Simulation summary

formula	case	theory	remark	quadrupole coupling C_Q of ¹⁷O [MHz]
amorphous InGaZnO4 (cooled at 3 K/ps)	O atom (bonded to 1 In, 2 Ga and 1 Zn; 2.73 Å from the defect) at an O vacancy holding two H (charge 0; as two H on metals; the missing O was bonded to 2 In, 1 Ga and 1 Zn; nearest metals Ga at 1.7 Å, Zn at 2.0 Å, In at 2.2 Å, In at 2.6 Å and Zn at 3.3 Å)	HSE06 on r2SCAN geometries	such values missed their lab check; a learned potential made the glass; the sign means little, as η is near 1	-2.53